{"formula": "the gas-phase reaction CoBr2 + H2 → CoHBr + HBr", "xc": "transition-state theory on PBE0-D3(BJ)", "remark": "not checked against measurements; the saddle lies below the separated products; oxidative addition wasn't searched", "lg(k′/s⁻¹) at 200 °C and 100 Pa coreactant partial pressure, pseudo-first-order": -8.9, "lg(k′/s⁻¹) at 300 °C and 100 Pa coreactant partial pressure, pseudo-first-order": -6.3, "lg(k′/s⁻¹) at 400 °C and 100 Pa coreactant partial pressure, pseudo-first-order": -4.4}
{"formula": "isolated neutral Sc–Ni diatomic system", "case": "lowest unrestricted SCF solution located", "xc": "scalar-relativistic r2SCAN", "expectation value of S² at a separation of 1.8 Å": 0.77}
{"formula": "an O vacancy near the interface of SiO2 on Si0.75Ge0.25(001) strained to Si", "case": "0.7 Å into the amorphous SiO2 from interface 2, at a site bonded to 2 Si", "xc": "DFT-HSE06", "remark": "one site in one model; this method missed its lab check", "effective correlation energy U_eff at charge state +1 [eV]": -1.50}
{"formula": "V_Ge near the interface of a pseudomorphic Si0.5Ge0.5 epilayer on Si(001)", "case": "4.9 Å from interface 1 on the Si0.5Ge0.5 side, at a site with 2 Ge and 2 Si nearest neighbours", "xc": "DFT-HSE06", "remark": "one site in one model; shallow levels aren't counted", "stable charge state q at E_F = E_V (Si0.5Ge0.5) [e]": 0.00, "q(E_F = E_CBM), Si0.5Ge0.5 [e]": -2}